* ordered SrAu₂Sn₁.₅Ge₀.₅ (P4̄m2): r2SCAN modulus of the germanium nuclear quadrupole coupling e²Qq/h 32.5 MHz, highest-frequency Ge NQR line 5.41 MHz
* CsKPbSe2 (C2/m): r2SCAN+rVV10 modulus of the potassium nuclear quadrupole coupling e²Qq/h 3.60 MHz, highest-frequency K NQR line 1.82 MHz, principal EFG component Vzz at the Pb site -22.9 ×10²¹ V/m², (Vxx − Vyy)/Vzz at the Pb site 0.20
* La2MgPd4Al3 (P-4m2): r2SCAN modulus of the magnesium nuclear quadrupole coupling e²Qq/h 4.96 MHz, highest-frequency Mg NQR line 1.49 MHz
* Sr(OH)Br·4H₂O (P1̄): r2SCAN+rVV10 modulus of the bromine nuclear quadrupole coupling e²Qq/h 22.2 MHz, highest-frequency Br NQR line 11.4 MHz
* CoGeIrO₆ (P3̄1c): r2SCAN+U modulus of the germanium nuclear quadrupole coupling e²Qq/h 9.65 MHz, highest-frequency Ge NQR line 1.57 MHz, principal EFG component Vzz at the O site -6.76 ×10²¹ V/m², (Vxx − Vyy)/Vzz at the O site 0.57, modulus of the oxygen nuclear quadrupole coupling e²Qq/h 4.18 MHz, highest-frequency O NQR line 1.19 MHz
* NbPdBi (I4/mmm): r2SCAN modulus of the palladium nuclear quadrupole coupling e²Qq/h 10.7 MHz, highest-frequency Pd NQR line 3.22 MHz, principal EFG component Vzz at the Bi site -27.7 ×10²¹ V/m², (Vxx − Vyy)/Vzz at the Bi site 0.00, modulus of the bismuth nuclear quadrupole coupling e²Qq/h 283 MHz, highest-frequency Bi NQR line 47.1 MHz
* SrZn₂Sb₂ (P3̄m1): r2SCAN+rVV10 modulus of the zinc nuclear quadrupole coupling e²Qq/h 3.44 MHz, highest-frequency Zn NQR line 1.03 MHz, principal EFG component Vzz at the Sb site -5.35 ×10²¹ V/m², (Vxx − Vyy)/Vzz at the Sb site 0.00, modulus of the antimony nuclear quadrupole coupling e²Qq/h 70.3 MHz, highest-frequency Sb NQR line 21.1 MHz
* Rb₂ThI₄Cl₂ (C2/m): r2SCAN+rVV10 modulus of the thorium nuclear quadrupole coupling e²Qq/h 2266 MHz, highest-frequency Th NQR line 679 MHz, principal EFG component Vzz at the I site 10.8 ×10²¹ V/m², (Vxx − Vyy)/Vzz at the I site 0.77, modulus of the iodine nuclear quadrupole coupling e²Qq/h 180 MHz, highest-frequency I NQR line 49.4 MHz